Computed values

With r2SCAN, we obtain for CrTh2N4 (space group I4/mmm) (remark: the magnetic order is undecided) a total magnetic moment per atom of 0.0 μB per atom. With r2SCAN, we obtain for Fe4CrLu2Ca3C10 (space group Amm2) a total magnetic moment per atom of 0.5 μB per atom. Calculations on LiBO2 (space group Pca21) with r2SCAN yield a total magnetic moment per atom of 0.0 μB per atom. With r2SCAN, we obtain for Ni4Co3 (space group Cmcm) a total magnetic moment per atom of 1.2 μB per atom. Calculations on In13P11S3 (space group Cc) with r2SCAN+rVV10 yield a total magnetic moment per atom of 0.0 μB per atom. Calculations on RuCoVTiAs2 (space group P21/m) with r2SCAN yield a total magnetic moment per atom of 0.0 μB per atom. With r2SCAN, we obtain for Rh2Mn2C (space group P4/mmm) a total magnetic moment per atom of 0.0 μB per atom. Calculations on Bi2MnMgCs (space group P42/mmc) with r2SCAN yield a total magnetic moment per atom of 0.8 μB per atom. With r2SCAN, we obtain for Zn5Ta3Ba (space group P-6m2) (remark: the magnetic order is undecided) a total magnetic moment per atom of 0.0 μB per atom. Calculations on silver(I) tungstate (space group P1) with HSE06 yield a total magnetic moment per atom of 0.0 μB per atom. Calculations on BaYGe2 (space group Cmcm) with r2SCAN (remark: the magnetic order is undecided) yield a total magnetic moment per atom of 0.1 μB per atom. With r2SCAN, we obtain for Hf3Si5 (space group P-6m2) a total magnetic moment per atom of 0.0 μB per atom.